Within SCAN, neutral antisite S on the Ti sublattice in a sheet of TiS₃ (titanium trisulfide) (32-atom cell) (remark: doubtful) is found to have a conduction band minimum below the vacuum level of 5.02 eV.
The (110) surface of Fr4HfTe4 (I-42m) (10.9 Å film) was studied in MS0, where its conduction band minimum below the vacuum level equals 1.64 eV.
The (110) surface of CdO (I4/m) (12.8 Å film) was studied in DFT-r2SCAN, where its conduction band minimum below the vacuum level equals 4.83 eV.
Within DFT-r2SCAN, the (100) face of orthorhombic RbHS (rubidium hydrosulfide) (Cmcm) (4.9 Å film) is found to have a conduction band minimum below the vacuum level of 1.03 eV.
A 2D form of monoclinic Sn₄PtS₉Se (Cm) (2 layers) was studied in optB86b-vdW (remark: doubtful), where its conduction band minimum below the vacuum level equals 5.22 eV.
Within r2SCAN+SOC, the (11-20) face of hexagonal ZnMoN₂ (P6₃mc) (5.8 Å film) is found to have a conduction band minimum below the vacuum level of 3.73 eV.
The (010) surface of MnSnSb2O8 (Cmmm) (3.4 Å film) was studied in DFT-HSE06 (remark: not the ground state; doubtful), where its conduction band minimum below the vacuum level equals 5.62 eV.
The (11-20) face of rhombohedral Cs₄ZnAs₂ (R-3m) (15.4 Å film) was studied in HISS+SOC, where its conduction band minimum below the vacuum level equals 1.68 eV.